amorphous Ga2O3, O atom (bonded to 3 Ga; 2.85 Å from the defect) at interstitial H (charge +1; as a hydroxyl; nearest metals Ga at 2.4 Å, Ga at 2.5 Å, Ga at 3.0 Å, Ga at 3.3 Å and Ga at 3.4 Å) / HSE06 on r2SCAN geometries (remark: such values missed their lab check; a learned potential made the glass) / quadrupole coupling C_Q of ¹⁷O 6.57 MHz
near-interface Si dangling bond with two O and one Si back-bonds at SiO2 on Si(110), 1.4 Å into the amorphous SiO2 from interface 1, total charge +1, reaction: Si-H → bare Si + H in a nearby bond / DFT (r2SCAN) (remark: one path at one site in one model; only H's modes are counted; the same calculation in HSE06 missed its lab check) / zero-point correction to the forward barrier (with hydrogen) -0.106 eV / zero-point correction to the forward barrier (with deuterium) -0.075 eV / zero-point correction to the reverse barrier (with hydrogen) -0.083 eV / zero-point correction to the reverse barrier (with deuterium) -0.059 eV / zero-point correction to the reaction energy (with hydrogen) -0.023 eV / zero-point correction to the reaction energy (with deuterium) -0.016 eV
the first transition state in the aqueous cleavage of the Si-O bond of Si(OH)3-OAl(OH)2(H2O) (a cluster model of a silicate of Al) by HF with H3O⁺, 3 further explicit waters, etchant at 1 mol/L, its parts already together, associative path; at this point: Si-F forms / B3LYP-D4/C-PCM / Si-O distance (bond to the leaving group) 1.610 Å / magnitude of the imaginary frequency 176 cm-1 / Si-F distance (forming bond) 2.168 Å / angle between the forming bond and the bond to the leaving group 85 degrees
monoclinic HfO2 [P21/c], Re on Hf's site, net spin 3 μB at charge -2 and 2 μB at charge -3, in a metastable form at charge -3 / DD-r2SCAN (remark: one charge is never the lowest (negative U); the spin is unsure; the host also self-traps holes; such values missed their lab check) / emission width at 0 K (hole capture at charge -3) 0.48 eV
attack of HF in water that breaks the Ge-Ge bond of Ge(GeH3)(SiH3)(OH)-GeH3 (a model cluster for SiGe), with 3 extra water molecules treated explicitly, 1 mol L⁻¹ etchant, direct pathway involving no adduct / LC-ωPBE-D3(BJ)/SMD//B3LYP-D4 (remark: this method missed its lab check; the change with temperature is unreliable; ωB97M-V's barriers for Ge and SiGe are far above those from measured etch rates) / log10 of the Eyring rate per bond in s⁻¹ (80 °C, 1 mol/L of etchant) -10.3
amorphous Si3N4 with surface densities of 4.3 NH2 and 4.3 NH per nm², reaction [C2H2N3]* + HfCp(NMe2)3 → NMe2* + [C2H2N3]Hf(C5H5)(NMe2)2 (HfCp(NMe2)3 = (cyclopentadienyl)tris(dimethylamido)hafnium) at a full inhibitor layer of 1,2,4-triazole (bound by triazole + NH2* → C2H2N3* + NH3; 3.4 per nm²), less one molecule per cell,, 1.16 nm² supercell / optB88-vdW//r2SCAN+rVV10 (remark: not checked against measurements; a lower path may exist; its edge-sharing tetrahedra may be unusually reactive; one patch of a glass that a learned potential made; the slab has a lower form) / transition-state energy (relative to the separated reactants) 0.84 eV / activation barrier (from the adsorbed state) 2.27 eV
tungsten trioxide [P2_1/c], ruthenium-on-tungsten substitution (RuW) / r2SCAN with HSE06 band edges (remark: a lower state may be missing; a further charge may be stable) / lowest stable charge -4 e
bare bixbyite In2O3(111), ligand transfer O* + SiF4 → O-SiF3* + F*, which hands F to a top In atom (originally bonded to 5 O), 1.78 nm² cell / RPBE//r2SCAN+rVV10 (remark: not checked against measurements; the ligand ends on another atom) / reaction energy (from the separated reactants to the product) -0.70 eV
dissociation of gaseous IrCl3(OH) into IrCl3 and OH / CCSD(T)//ωB97X-D3(BJ) (remark: not checked against measurements) / bond dissociation energy at 0 K 2.49 eV
rearranged form of bare C54-TiSi2(001), after adsorbing 23.0 H per nm², removal of one surface atom as Ti(g), 1.57 nm² surface cell / r2SCAN+rVV10 (remark: not checked against measurements; a rebuilt layer, which a real surface needn't reach; an upper bound) / removal energy (at the easiest site found, with any ligands taken from the surface) 6.86 eV
dissociative attachment process e + SiFBrI2 → I + SiFBrI⁻ in the gas phase / CCSD(T)//ωB97X-D3(BJ) (remark: not checked against measurements) / thermochemical threshold energy at 0 K -0.04 eV
gas-phase reaction AsMe2(iBu) → AsMe2 + iBu / r2SCAN-D4//PBE0-D3(BJ) / bond dissociation enthalpy at 298 K 238.5 kJ/mol
antifluorite diiridium phosphide / hybrid DFT (HSE06) (remark: not checked against measurements; the lattice has imaginary phonons at 295 K in one or more functionals) / Fermi surface area summed over both spins 32.8 Å⁻² / mean Fermi velocity 13.4 ×10⁵ m/s / density of states at the Fermi level 0.217 states/(eV atom)
N dopant at the O site of amorphous In-Ga-O with cation ratio In:Ga = 1:1, O position with first-shell Ga at 1.84, 1.86 Å and In at 2.08 Å in the undefected host, EF at the CB minimum, (1/2)N2 and (1/2)O2 as energy references / DD-PBE0 (remark: a learned potential made the glass; not checked against measurements, and a related check on crystals missed; one site in one model) / formation energy (charge +1) 5.46 eV / formation energy (charge -1) 3.80 eV
interstitial C segregated to the (112)[1-10] STGB of the θ phase CuAl2, 0.83 nm² per solute atom / DFT (PBEsol) (remark: not checked against measurements; the fracture surfaces are metastable) / Rice-Wang change in the work of separation per solute atom (negative if embrittling) (solute left where the cleavage finds it) 0.00 eV
gaseous Ti(CF3)(OMe)3, name: trimethoxo(trifluoromethyl)titanium / r2SCAN-D4//ωB97X-D3(BJ) (remark: not checked against measurements) / vertical ionization energy 9.31 eV / adiabatic ionization energy 8.54 eV / vertical electron affinity -0.03 eV / adiabatic electron affinity 0.72 eV / anion vertical detachment energy 1.46 eV